Simulation summary

- K₂SeBr₆ (P4/mnc): at 0 K, the Pockels tensor largest clamped Pockels coefficient r 0.00 pm/V, clamped n³r over the permittivity along the field in the best direction 0.00 pm/V, largest clamped n³r 0.00 pm/V
- ScNiC2 (Amm2): r2SCAN meta-GGA volume 11 Å³/atom